Computed values

Within rev-vdW-DF2, Al(N(CH3)2)F adsorbed on Al/Ni-terminated NiAl(110) is found to have a shortest Al–Ni bond length between adsorbate and surface of 2.44 Å, a shortest Al_ads–Al_surf distance of 2.72 Å, a shortest N–Al bond length between adsorbate and surface of 2.06 Å, an Al–N bond distance in the adsorbate of 1.93 Å, a C–N bond distance in the adsorbate of 1.48 Å and an Al–F bond distance in the adsorbate of 1.68 Å.